Computed values

compound & case & functional & remark & result \\
\hline
SiHMe3 adsorbed on Ru(0001), with a full layer of H in fcc hollows & non-dissociative adsorption, θ = 0.99 nm⁻² & r2SCAN+rVV10 & - & E_def(surface) 0.00 eV; adsorbate strain energy (distortion/interaction analysis) 0.00 eV; interaction energy of the deformed adsorbate and surface -0.38 eV; adsorption energy contribution from nonlocal vdW correlation -0.31 eV \\
SiCl₂CH₃(ads) → CH₃(ads) + SiCl₂(ads) on ZrSi₂(021) (Si termination, axis order c < a < b) & - & harmonic transition-state theory on RPBE//rev-vdW-DF2 & - & base-10 logarithm of the forward reaction rate constant in s⁻¹ at 200 °C -6.5; base-10 logarithm of the forward reaction rate constant in s⁻¹ at 300 °C -3.2; base-10 logarithm of the forward reaction rate constant in s⁻¹ at 400 °C -0.9; log10 of the reverse rate coefficient in s⁻¹ per surface site at 300 °C, for unit coverages of the reacting species -5.3 \\
pseudomorphic Mo on Rh(111) & - & RPBE & the same calculation in r2SCAN+rVV10 missed its lab check on wetting & energy per atom to add ML 1, referenced to strain-free bulk metal (negative if wetting) 0.23 eV; energy cost per atom of growing monolayer 2 from strain-free bulk metal 0.31 eV; energy cost per atom of growing monolayer 3 from strain-free bulk metal 0.36 eV; surface energy change Δγ at 1 ML, with the film metal referenced to its bulk 0.57 J/m²; −E_ads per atom for the first monolayer, relative to free atoms (positive = bound) 5.42 eV; burial energy per atom of the first monolayer, below the substrate's top layer -0.87 eV \\
charge-compensated Gd/Si co-doped polar orthorhombic Hf₀.₅Zr₀.₅O₂ (Pca2_1) with Gd on 6.25% and Si on 3.12% of cation sites and vacancies on 1.56% of O sites & stress-free, single Zr₁₅Hf₁₄Gd₂SiO₆₃ special quasirandom structure, collective polarization reversal through the Pbcm intermediate with oxygen crossing the cation planes & LDA & the same calculation in r2SCAN+rVV10 missed its lab check; real films switch at far lower fields & intrinsic coercive field from the maximum slope of the switching path, forward 20.6 MV/cm; intrinsic E_c from the steepest slope of the path (backward) 23.3 MV/cm \\